When BiSbNb2O8 (Cm) is calculated with HSE06 (remark: doubtful: the cell and its end members may not have kept one structure), the excess enthalpy over a mechanical mixture of Cmc21 BiNbO4 and Cmc21 SbNbO4 is 11.30 meV atom⁻¹.